First-principles data

r2SCAN gives the (021) surface of Cu2O [Cmcm] (ending in half a plane of Cu over Cu and O) a vertical relaxation of surface copper (negative towards the centre of the slab) of -2.88 Å.
r2SCAN gives the (10-11) rhombohedral TaRu3 surface [R-3m, #166] (outermost layer half a layer of Ru, subsurface 2 Ru and TaRu) a vertical relaxation of surface ruthenium (negative towards the centre of the slab) of -0.17 Å.